{"formula": "Br4 I2 K2 Te1", "sg": "I4/m, tetragonal", "case": "(001) biaxial strain, ε = +3%", "xc": "r2SCAN", "perpendicular strain ε_⊥ along the (001) normal [%]": -2.526}
{"formula": "BeO (beryllium oxide)", "sg": "I4/m, tetragonal", "case": "(001) biaxial strain, ε = +1.5%", "xc": "r2SCAN", "perpendicular strain ε_⊥ along the (001) normal [%]": -0.754}
{"formula": "YScIn₂N₄ (yttrium scandium indium nitride)", "sg": "P4mm, tetragonal", "case": "(001) biaxial strain, ε = -2%", "xc": "HSE06", "perpendicular strain ε_⊥ along the (001) normal [%]": 1.938}
{"formula": "Mg-Nb-Ni compound MgNb₂Ni₃", "sg": "P4/mmm, tetragonal", "case": "(001) biaxial strain, ε = -0.8%", "xc": "r2SCAN", "perpendicular strain ε_⊥ along the (001) normal [%]": 0.842}
{"formula": "Cu₂VS₄ (copper vanadium sulfide)", "sg": "P-42m, tetragonal", "case": "(001) biaxial strain, ε = +1.6%", "xc": "r2SCAN+D3(BJ)", "perpendicular strain ε_⊥ along the (001) normal [%]": -1.592}
{"formula": "MgZn₂Se₃ (magnesium zinc selenide)", "sg": "I-4m2, tetragonal", "case": "(001) biaxial strain, ε = -1%", "xc": "r2SCAN", "perpendicular strain ε_⊥ along the (001) normal [%]": 1.181}
{"formula": "Li₂MnSnSe₄ (lithium manganese tin selenide)", "sg": "I-4, tetragonal", "case": "(001) biaxial strain, ε = -3%", "xc": "HSE06", "perpendicular strain ε_⊥ along the (001) normal [%]": 3.539}
{"formula": "Sr₂PtH₄ (strontium platinum hydride)", "sg": "I4/mmm, tetragonal", "case": "(001) biaxial strain, ε = -1%", "xc": "HSE06", "perpendicular strain ε_⊥ along the (001) normal [%]": 0.545}
{"formula": "BaSrCuO2Se", "sg": "I4/mmm", "case": "+1% biaxial strain in the (001) plane", "xc": "r2SCAN", "perpendicular strain ε_⊥ along the (001) normal [%]": -0.519}
{"formula": "Mn-Rh-Al compound MnRh₂Al₃", "sg": "P4/mmm, tetragonal", "case": "(001) biaxial strain, ε = +1.5%", "xc": "r2SCAN", "perpendicular strain ε_⊥ along the (001) normal [%]": -1.724}
{"formula": "ZrSnO₄ (zirconium tin oxide)", "sg": "I-4m2, tetragonal", "case": "(001) biaxial strain, ε = +0.8%", "xc": "r2SCAN", "perpendicular strain ε_⊥ along the (001) normal [%]": -0.934}
{"formula": "perovskite BiInO₃", "sg": "Pna2₁, orthorhombic", "case": "(001) biaxial strain, ε = +1.2%", "xc": "r2SCAN", "perpendicular strain ε_⊥ along the (001) normal [%]": -1.544}
{"formula": "chalcopyrite CuGaS2", "sg": "I-42d", "case": "-1.5% biaxial strain in the (001) plane", "xc": "HSE06", "perpendicular strain ε_⊥ along the (001) normal [%]": 1.709}
{"formula": "MgCdPt2In2", "sg": "P-4m2", "case": "-2% biaxial strain in the (001) plane", "xc": "r2SCAN", "perpendicular strain ε_⊥ along the (001) normal [%]": 2.638}
{"formula": "ScZr₂MgN (scandium zirconium magnesium nitride)", "sg": "P4/mmm, tetragonal", "case": "(001) biaxial strain, ε = +1.6%", "xc": "r2SCAN", "perpendicular strain ε_⊥ along the (001) normal [%]": -0.964}
{"formula": "ordered Hg₀.₅Zn₀.₅Te", "sg": "P-4m2, tetragonal", "case": "(001) biaxial strain, ε = -3%", "xc": "r2SCAN", "perpendicular strain ε_⊥ along the (001) normal [%]": 3.556}
{"formula": "Ga₂AlP₃ (gallium aluminum phosphide)", "sg": "I-4m2, tetragonal", "case": "(001) biaxial strain, ε = +1%", "xc": "r2SCAN", "perpendicular strain ε_⊥ along the (001) normal [%]": -0.901}
{"formula": "chalcopyrite ZnGeSb₂", "case": "(001) biaxial strain, ε = -1.5%", "xc": "r2SCAN", "perpendicular strain ε_⊥ along the (001) normal [%]": 1.369}
{"formula": "HfS (hafnium sulfide)", "sg": "I4₁md, tetragonal", "case": "(001) biaxial strain, ε = -3%", "xc": "r2SCAN", "perpendicular strain ε_⊥ along the (001) normal [%]": 2.331}
{"formula": "RuO2", "sg": "P42/mnm", "case": "-1.5% biaxial strain in the (001) plane", "xc": "r2SCAN", "perpendicular strain ε_⊥ along the (001) normal [%]": 1.081}
{"formula": "Cd2OTe", "sg": "I-42d", "case": "+3% biaxial strain in the (001) plane", "xc": "r2SCAN", "perpendicular strain ε_⊥ along the (001) normal [%]": -4.974}
{"formula": "Pb₂TiNbO₆ (lead titanium niobium oxide)", "sg": "P4/mmm, tetragonal", "case": "(001) biaxial strain, ε = +2%", "xc": "r2SCAN", "perpendicular strain ε_⊥ along the (001) normal [%]": -1.358}
{"formula": "Ag2ZnSnTe4", "sg": "I-4", "case": "+0.75% biaxial strain in the (001) plane", "xc": "r2SCAN", "perpendicular strain ε_⊥ along the (001) normal [%]": -1.021}
{"formula": "Se2 Si1", "sg": "I-42d, tetragonal", "case": "(001) biaxial strain, ε = +1.2%", "xc": "r2SCAN", "perpendicular strain ε_⊥ along the (001) normal [%]": -1.280}